Computed values

crystal; symmetry; system; functional; remark; result
amorphous In-Ga-Zn oxide (In:Ga:Zn = 3:1:2); -; "O atom (of a hydroxyl; neighbours Zn at 2.08 Å (which has 5 O), In at 2.16 Å (6 O); H at 0.976 Å; 0.98 Å from the defect) at interstitial H (charge +1; as a hydroxyl; nearest metals In at 2.4 Å, In at 2.4 Å, Ga at 2.4 Å, Zn at 2.6 Å and Zn at 3.2 Å), 1 eV broadening, energy scale calibrated to ZnO's measured peak"; LAK with a full core hole on r2SCAN geometries; "not checked against measurements; a learned potential made the glass"; "peak cross-section of the O K-edge absorption (1st of 3 peaks) 1.41 Mb; peak cross-section of the O K-edge absorption (2nd of 3 peaks) 0.78 Mb; peak cross-section of the O K-edge absorption (3rd of 3 peaks) 0.56 Mb"
O diffusion along the coincidence interface between Rh (111) and the Al-terminated (0001) face of α-Al2O3; -; matched at 3:1 surface cells, rotated by 30°, Al2O3 strained by -2.2% and -2.2%; RPBE; "the same calculation in r2SCAN missed its lab check; an idealized interface; some host atoms leave their sites in the lowest form; the cell's two interfaces act on each other across the thin layer"; "activation energy including any defect formation (along [-101]) 0.97 eV; activation energy including any defect formation (along [1-21]) 0.97 eV"
zinc-blende GaP; F-43m, cubic; substitutional Si impurity at the Ga site next to a vacancy on the Ga sublattice, charge 0, spin 1, about Cs symmetry, nucleus: Si with 4 P at 2.23 to 2.30 Å, part of the defect, 4.55 Å from the atom with the most spin; r2SCAN on HSE06 geometries; the isotropic part lacks core polarization; "isotropic ²⁹Si hyperfine coupling a 3.78 MHz; axial ²⁹Si hyperfine coupling b (A∥ = a + 2b) 0.20 MHz"
solid Cu(C5H2F7N2)2 (C5H2F7N2 has SMILES N=C(C(F)=C([NH-])C(F)(F)F)C(F)(F)F); -; molecular crystal, space group P21/c, 4 formula units per primitive cell; r2SCAN-D4//rev-vdW-DF2; the same calculation in rev-vdW-DF2 missed its lab check on differences between like compounds; sublimation enthalpy at 298 K 118.4 kJ/mol
OsAl; Pm-3m, cubic; Au diffusion via vacancies, on Os's site, paired with a vacancy of Os, rich limits set by the pure elements or spontaneous vacancies, ignoring other compounds; optB86b-vdW on r2SCAN geometries; "the same calculation in r2SCAN missed its lab check; an upper bound; diffusion in real samples may be far faster"; "activation energy of diffusion with equilibrium vacancies (Os-rich) 4.14 eV; activation energy of diffusion with equilibrium vacancies (Al-rich) 3.41 eV"
the reaction Al(CH3)BrCl* → Al(CH3)Br* + Cl* on Al-terminated D023-ZrAl3(110); -; -; rev-vdW-DF2; this method puts whole depositions too far uphill; reaction energy (each species adsorbed separately) -0.01 eV
bixbyite Y2O3; -; substitutional Au impurity at the Y site, on the 24d site with 6 O neighbours at a mean 2.28 Å; r²SCAN; -; Bader charge of the Au atom (defect charge -4) -0.69 e
dissociation of adsorbed H2O2 into 2 adsorbed OH on Ir(111) at a Cp precoverage of 1.9 nm⁻²; -; 1.61 nm² cell; optB88-vdW//rev-vdW-DF2; "the same calculation in rev-vdW-DF2 missed its lab check on clean surfaces' barriers; the layer has a lower arrangement that the search missed; any barrier to entering the layer is left out"; energy of the transition state relative to the gas-phase reactant -0.69 eV
MoOBr* → MoBr* + O* on Si-terminated Mo3Si(110) with 8.9 O nm⁻² preadsorbed; -; 1.35 nm² cell; rev-vdW-DF2; "this method missed its lab check on clean surfaces' barriers; the layer has a lower arrangement that the search missed; the layer rearranges into a higher form than its reference, and a lower one may exist"; energy of the transition state less that on the clean surface, both relative to the gas 0.18 eV
N on O's site near the interface of amorphous HfO2 on amorphous In2O3; -; 0.6 Å into the amorphous In2O3 from interface 1; TASK; "one site in one model; the glass itself may hold the carrier; includes a wider rearrangement of the stack; the same calculation in HSE06 missed its lab check"; transition level above valence band of amorphous In2O3 (+2/-1) 1.56 eV
tetragonal SrTiO3; -; substitutional Au impurity at the Ti site, charge -3; r²SCAN; such values missed their lab check; "initial-state O 1s binding-energy shift from the perfect crystal (mean over 2 atoms 2.0 Å from the defect's centre) 0.07 eV; initial-state O 1s binding-energy shift from the perfect crystal (mean over 2 atoms 2.4 Å from the defect's centre) -0.41 eV; initial-state O 1s binding-energy shift from the perfect crystal (mean over 2 atoms 2.9 Å from the defect's centre) -0.52 eV; initial-state O 1s binding-energy shift from the perfect crystal (one atom 3.4 Å from the defect's centre, the lower in value of 2 sorts there) 0.04 eV; initial-state O 1s binding-energy shift from the perfect crystal (one atom 3.4 Å from the defect's centre, the higher in value of 2 sorts there) 0.10 eV"
Sb in place of one Ti atom 4.6 Å below the Si/Ti-terminated C54-TiSi2(131) surface; -; axes a < b < c; rev-vdW-DF2; -; "height of Sb above the clean surface's top atoms -4.42 Å; displacement of Sb from the lattice site 0.24 Å; distance from Sb to the nearest Si 2.68 Å; distance from Sb to the nearest Ti 3.12 Å; Bader charge of Sb 0.00 e; largest displacement of a host atom 0.42 Å"
TaN; P-62m; Cd on N's site; RPBE on r2SCAN geometries; "not checked against measurements; may not be converged with the cell's size"; solution energy (against bulk Cd and N2) 10.82 eV
MgO; Fm-3m; Li on Mg's site next to Li on Mg's site, charge -1, spin 1/2, about C2v symmetry, nucleus: Mg with 6 O at 2.09 to 2.17 Å, 4.59 Å from the atom with the most spin, mean of 2 alike; DD-PBE0 on HSE06 geometries; "HSE06, which gave the structure, may spread the hole too far; the isotropic part lacks core polarization"; "isotropic ²⁵Mg hyperfine coupling a 0.39 MHz; axial ²⁵Mg hyperfine coupling b (A∥ = a + 2b) -0.12 MHz"
Cl diffusion toward the bulk at the Ti(0001) surface; -; 1.9 Cl atoms/nm², from its most stable site up to 2.15 Å deep to that 2.15 to 4.3 Å deep; rev-vdW-DF2; "not checked against measurements; magnetic, but relaxed without spin; a whole plane shifted sideways, so it may depend on the slab's size; not the effective barrier, as the route passes a lower minimum that would trap the atom"; energy of the saddle point relative to the starting site (without zero-point energy) 1.15 eV
threefold-coordinated Ge atom with one dangling bond and three Ge neighbours, near the interface between GeO2 and Ge(001); -; 1.5 Å into the Ge from interface 2, total charge 0, reaction: Ge• + HF → Ge-F + H; RPBE + transition-state theory with a kT/h prefactor; "one path at one site in one model; the released atom ends up bonded, not free; not checked against measurements"; "log10 of the zero-point-corrected forward rate per second (at 125 °C) -2.4; log10 of the zero-point-corrected forward rate per second (at 400 °C) 4.1; log10 of the zero-point-corrected reverse rate per second (at 125 °C) 10.3; log10 of the zero-point-corrected reverse rate per second (at 400 °C) 11.6"
amorphous In-Ga-Zn-O (In:Ga:Zn = 1:2:1); -; "Zn atom (bonded to 4 O; 3.88 Å from the defect) at interstitial H (charge +1; as a hydroxyl; nearest metals Zn at 2.2 Å, Zn at 2.6 Å, Ga at 2.7 Å, Ga at 2.8 Å and In at 2.9 Å)"; r²SCAN; "not checked against measurements; a learned potential made the glass; without the cell's charged background, about 0.2 eV higher per unit of positive charge; with the core hole its sign may differ"; "initial-state Zn 1s binding-energy shift (relative to its element's mean in the defect-free film) 0.44 eV; initial-state Zn 1s binding-energy shift (relative to the same atom without the defect) 0.02 eV"
pure-water hydrolysis of Si-O in Si(CH2CH2CF3)(OH)2-OSiH3, a cluster model of a low-κ film or a silane monolayer; -; 3 further explicit waters, in pure water, associative path; LC-ωPBE-D3(BJ)/SMD//B3LYP-D4; this method missed its lab check; "Gibbs energy of the reactant complex relative to the separated reactants (25 °C) 11.9 kJ/mol; Gibbs energy of the intermediate relative to the separated reactants (adduct, 25 °C) 104.5 kJ/mol; Gibbs energy of the product complex relative to the separated reactants (25 °C) 28.6 kJ/mol"
trigonal YOF; -; substitutional As impurity at the O site; DD-RSH-CAM; -; "distance from the As atom to its nearest neighbour, O (charge +1) 1.93 Å; displacement of the As atom from the lattice site (charge +1) 0.40 Å; distance from the As atom to its nearest neighbour, Y (charge 0) 2.60 Å; displacement of the As atom from the lattice site (charge 0) 0.45 Å; distance from the As atom to its nearest neighbour, Y (charge -1) 2.56 Å; displacement of the As atom from the lattice site (charge -1) 0.57 Å"
an extra Zr atom in amorphous Ta39Al14N47; -; relaxed from the largest voids, mean over sites; PBEsol on r2SCAN geometries; "the same calculation in r2SCAN missed its lab check; a learned potential made the glass; some hops end in hardly any well; other atoms move most in some hops; single hops understate the barrier to diffusion"; "barrier of the easiest single hop 2.89 eV; solution energy at the easiest hop's saddle (against bulk Zr) 2.09 eV"
polar orthorhombic (Pca21) Hf0.5Zr0.5O2 with Mg on 6.25% of the cation sites and compensating vacancies on 3.12% of the O sites; -; (111) film at +2% biaxial strain, one quasi-random Hf15Zr15Mg2O62 cell, lowest unconstrained path found for polarization reversal in 32 formula units; r²SCAN; not checked against measurements; switching barrier 12.6 meV per formula unit
Hf impurity at the fcc-Cu Σ13(320)[001] STGB; -; one solute atom per 0.69 nm²; r²SCAN; only its sign was checked against measurements; "Rice-Wang change in the work of separation per solute atom (negative if embrittling) (solute left where the cleavage finds it) 1.08 eV; change in the work of separation per area (solute left where the cleavage finds it) 0.25 J/m²"
EtCpH adsorbed on Al-terminated NiAl(100); -; EtCpH: 1-ethylcyclopentadiene; r2SCAN+rVV10//rev-vdW-DF2; the same calculation in rev-vdW-DF2 missed its lab check; "adsorption energy (negative if bound) -2.81 eV; formation energy (against CH4(g) and H2(g)) 5.21 eV"
sulfur-doped GaAlAs2 (P-4m2) containing 3.4×10²⁰ cm⁻³ of substitutional S_As (1.56% of that sublattice); -; ordered alloy, periodic array of neutral dopants, at the undoped r2SCAN lattice, no spin-orbit coupling; r²SCAN; the same calculation in HSE06 missed its lab check; "optical effective mass along c (undoped host with as many electrons in rigid bands) 0.337 m_e; optical effective mass perpendicular to c (undoped host with as many electrons in rigid bands) 0.254 m_e"